Formula	Space group	Functional	Remark	ΔE_mix vs. C2/m P2Se3 and C2/m P2S3 [meV atom⁻¹]
P2SeS2	Cm	PBEsol+D3(BJ)	doubtful: it includes the strain energy of another functional's geometry	9.606